Simulation summary

an O vacancy near the interface of amorphous SiO2 on β-Ga2O3(-201) (0.9 Å into the β-Ga2O3 from interface 2, at a site bonded to 3 Ga) was studied in HISS (remark: one site in one model; shallow levels aren't counted), where its stable charge with the Fermi level at the VBM of β-Ga2O3 equals 2 e and its stable charge with the Fermi level at the CBM of β-Ga2O3 equals 0.00 e.

the oxygen vacancy with an added hydrogen atom near the interface of amorphous Al2O3 deposited on β-Ga2O3(-201) (β-Ga2O3, d = 6.0 Å from interface 1) was studied in HSE06 (remark: one site in one model; shallow levels aren't counted; the passivant doesn't stay bonded at the defect; its depth differs with its charge), where its stable charge with the Fermi level at the VBM of β-Ga2O3 equals 3 e and its stable charge with the Fermi level at the CBM of β-Ga2O3 equals 1 e.